According to LDA, an ordered YAs0.2Sb0.8(001) slab (I4/mmm) (15.1 Å film) has a density of states within about 0.2 eV of the Fermi level of 0.134 states/eV per atom. At the r2SCAN+rVV10 level, a Ca2MgRh2(100) slab (P4/mbm) (13.9 Å film) shows a density of states within about 0.2 eV of the Fermi level of 0.372 states/eV per atom. According to WC, an ordered InP0.5Sb0.5(010) slab (P2_1/m) (8.3 Å film) (remark: doubtful) has a density of states within about 0.2 eV of the Fermi level of 0.423 states/eV per atom. At the r2SCAN+rVV10 level, a Ni7Cu3(110) slab (C2/m) (10.1 Å film) shows a density of states within about 0.2 eV of the Fermi level of 0.891 states/eV per atom, a spin polarisation near the Fermi level of -61.94 % and a largest spin moment on one atom of 0.848 μB. According to HSE06, a VPt2Pd6(100) slab (Fmmm) (5.8 Å film) has a density of states within about 0.2 eV of the Fermi level of 0.505 states/eV per atom. According to r2SCAN+SOC, a PtPd2Ge4(10-11) slab (R-3m) (13.5 Å film) has a density of states within about 0.2 eV of the Fermi level of 0.360 states/eV per atom. According to vdW-DF3-opt2, a two-dimensional crystal of TaMoS4 (Pmma) (3 layers) has a density of states within about 0.2 eV of the Fermi level of 0.476 states/eV per atom. According to r2SCAN+rVV10+SOC, a BaIr4Ge6(001) slab (I-42m) (4.5 Å film) has a density of states within about 0.2 eV of the Fermi level of 0.515 states/eV per atom. According to r²SCAN, a C14 NbCr2(10-10) slab (8.4 Å film) has a density of states within about 0.2 eV of the Fermi level of 1.019 states/eV per atom. At the PBEsol level, the (001) surface of YScGa (Pnma) (8.2 Å film) shows a density of states within about 0.2 eV of the Fermi level of 1.326 states/eV per atom. At the HISS+SOC level, a VMo(110) slab (Pm-3m) (6.4 Å film) shows a density of states within about 0.2 eV of the Fermi level of 0.719 states/eV per atom. At the r²SCAN level, a V2CrCo(110) slab (P4/mmm) (4.1 Å film) (remark: doubtful) shows a density of states within about 0.2 eV of the Fermi level of 0.895 states/eV per atom, a spin polarisation near the Fermi level of -17.43 % and a largest spin moment on one atom of 2.483 μB.